Simulation summary

Formula; Symmetry; System; Functional; DOS within ~0.4 eV of E_F [states/eV per atom]
CaIr2SiGe; I4mm, No. 107; neutral calcium vacancy, 25-atom cell; DFT-PBEsol; 0.350